Sr<sub>3</sub>In<sub>2</sub>P<sub>4</sub> (Pnnm), (001) surface plane, 6.4 Å film; TASK; ionization energy 3.69 eV
Fr<sub>3</sub>FeF<sub>6</sub> (Fm-3m), (110) surface plane, 6.8 Å film; sX-LDA; ionization energy 8.32 eV
Pd2S3 (Pmmn), sheet, 2 layers; vdW-DF-cx; ionization energy 4.78 eV
Cu<sub>2</sub>CdSiS<sub>4</sub> (I-42m), (100) surface plane, 8.1 Å film; HISS; ionization energy 6.86 eV
Hf<sub>2</sub>ZrTi<sub>2</sub>S<sub>10</sub> (C2/m), sheet, 2 layers; HSE06+D3(BJ); ionization energy 6.73 eV
Rb<sub>2</sub>AgCl<sub>7</sub> (C2/m), (010) surface plane, 10.3 Å film; DFT-HSE06; ionization energy 7.67 eV
Ga<sub>2</sub>AlAsTe<sub>3</sub> (Cm), (010) surface plane, 8.2 Å film; DFT-HSE06; ionization energy 5.76 eV
BiInO3 (Pna21), (010) surface, 11.3 Å film; r²SCAN+D3(BJ); ionization energy 5.80 eV